crystal, symmetry, method, static relative permittivity
Cu3PSe2S2, Pmn21, r2SCAN, 11.6
yttrium niobium sulfide YNb3S6, P63/mcm, r2SCAN, 14.7